Simulation summary

With GGA-PBE, we obtain for Sc2Hf5O13 (space group P1) an enthalpy of formation of -3.42 eV atom⁻¹.

Calculations on GdBeGa (space group P63/mmc) with r2SCAN meta-GGA yield a modulus of rigidity (G) of 56 GPa and an elastic modulus (E) of 136 GPa.